Computed values

Within HSE06, YSbO3 (R3m) is found to have a heat of formation of -2.53 eV per atom.

Within r²SCAN+rVV10, PbSn3SeS3 (Cm) is found to have an average S nearest-neighbor distance of 2.589 Å and an average Se nearest-neighbor distance of 2.796 Å.

Within r2SCAN, NiAs-type IrSn (P63/mmc) is found to have a lattice constant a of 3.988 Å and a length of lattice vector c of 5.635 Å. In the lab, IrSn (P63/mmc) shows a = 3.988, c = 5.567 Å (NiAs type).

Within N12, Ni incorporated on the Ga sublattice in wurtz-stannite AgCd2GaS4 (substituted fraction x = 1/4) is found to have a computed gap between the highest occupied and lowest unoccupied levels of 0.161 eV.

Hf3N (R-3c, rhombohedral) was studied in PBEsol, where its atomic volume equals 16.9 Å³/atom.

A neutral V-on-Pt antisite (site 5 of 5) in VMoPt14 (P4/mmm) (32-atom cell, from the pure elements) was studied in HSE06 (remark: doubtful: it includes the strain energy of another functional's geometry), where its E_f equals -1.84 eV.

The neutral Cs vacancy (6-fold site) in Cs3CoH6 (Fm-3m, cubic) (30-atom cell, μi = μi(pure element)) was studied in MACE-MPA-0 (machine-learned potential), where its E_f equals -0.01 eV.

Within GAM, the (010) surface of NbRh (P21/m) (9.1 Å film) is found to have a work function φ of 4.35 eV.

Within r²SCAN+rVV10, Ni3Ge2 (P2/c, monoclinic) is found to have a density of electronic states g(E) within roughly 0.4 eV on either side of the Fermi level of 0.474 states/eV per atom.

Hf2ZrNi4Si4 (Immm, orthorhombic) was studied in vdW-DF2, where its heat of formation equals -0.63 eV per atom.

Within LDA, KRbLi2Te2 (P4mm) is found to have an atomic volume of 28.6 Å³/atom.

Within r2SCAN, Ti5NbNi6Ag3 (Cmmm, orthorhombic) (middle one of the dopant pairs) is found to have a density of electronic states g(E) within roughly 0.4 eV on either side of the Fermi level of 0.765 states/eV per atom.

Within PBEsol+DMFT, Li incorporated on the Ge sublattice in FeGe2 (I4/mcm, tetragonal) (substituted fraction x = 1/16) is found to have a maximum long-time d-shell magnetic moment in the paramagnetic phase of 1.060 Bohr magnetons and a largest instantaneous d-shell moment m_inst of 1.954 Bohr magnetons.

Within HSE03, In2PAs (Pmc21, orthorhombic) is found to have a computed largest gap near EF of 0.777 eV and a computed gap between the highest occupied and lowest unoccupied levels of 0.777 eV.

Within r2SCAN, ZrNb3Fe4P4 (Pm) is found to have a speed of sound (shear waves, polycrystal) of 4.322 km/s and a Debye characteristic temperature from elastic data of 610.2 K.

The neutral Zn vacancy (6-fold site) in CaZn2 (P63/mmc, hexagonal) (zinc-rich, 36 atoms/cell) was studied in vdW-DF2 (remark: doubtful: it includes the strain energy of another functional's geometry), where its E_f equals 1.62 eV.

Within r2SCAN, Ti incorporated on the In sublattice (next to 3 As and 1 Sb) in In8As7Sb (P-4m2, tetragonal) (substituted fraction x = 1/16) is found to have a lattice constant a of 8.680 Å, a length of lattice vector c of 6.174 Å, an avg. dopant–NN distance (4 neighbors) of 2.581 Å and a volume change per atom of -0.805 %.

Within r2SCAN, Cd incorporated on the Zn sublattice in ZnSb2 (P43212, tetragonal) (substituted fraction x = 1/8) is found to have a computed largest gap near EF of 0.878 eV and a computed gap between the highest occupied and lowest unoccupied levels of 0.878 eV.

Within r²SCAN+rVV10, the (110) facet of ZrNiCuAl (F-43m, cubic) (4.3 Å thick film) is found to have an EA of 3.90 eV.

The (010) surface of IrCo (Pnma) (8.4 Å film) was studied in HSE06, where its computed energy band gap equals 0.00 eV.

The (110) facet of MoRh2Al (P4/mmm, tetragonal) (6.0 Å thick film) was studied in r²SCAN+D3(BJ)+SOC, where its E_surf equals 3.09 J/m².

Sb substituting for Te (site 3 of 3) in Mo2V2S5Te3 (Cm) (1 in 6) was studied in BEEF-vdW, where its density of electronic states g(E) within roughly 0.4 eV on either side of the Fermi level equals 0.530 states/eV per atom.

B incorporated on the C sublattice in Ti6C2O (P42/mnm, tetragonal) (25% B-doped) was studied in r2SCAN, where its density of electronic states g(E) within roughly 0.4 eV on either side of the Fermi level equals 0.564 states/eV per atom.

Rh incorporated on the In sublattice in wolframite-type InVO4 (substituted fraction x = 1/4) was studied in HSE06, where its substitution energy equals 2.23 eV.